DFT results

Task: estimate the RPBE//rev-vdW-DF2 result for the reaction CH3CH2CH2CH* → CH3CH2CH2C* + H* on Al/Ru-terminated RuAl(110) (remark: not checked against measurements).
Answer: reaction energy with each species adsorbed separately -0.74 eV